Computed values

[MACE-MPA-0 (machine-learned potential)] ordered Mg0.25Cd0.5Zn0.25O in No. 156: bulk modulus B_0 = 101 GPa
[AM05] B2 LuAu, same cell size and shape as YAu: bulk modulus B_0 = 90 GPa